Simulation summary

compound  case  functional  remark  log10(R_Mo(110)/R_SiO2) for uptake at 150 °C
clean (110) surface of molybdenum in comparison with amorphous SiO2 bearing 4.1 OH per square nanometer  initial uptake of tricarbonyl(trimethylenemethane)ruthenium after the inhibitor 3-hexyne (100 Pa; a full layer wherever it stays), precursor gas at 10 Pa  transition-state theory on rev-vdW-DF2//r2SCAN+rVV10 (no better than guessing on published processes)  this method missed its lab check on sticking probabilities; first steps on ideal surfaces, not a film's selectivity; one patch of a glass that a learned potential made; the reference surface relaxed to a lower form; the slab has a lower form; this approach missed its lab check on selectivity; uptake on Mo(110) is rough  -15.9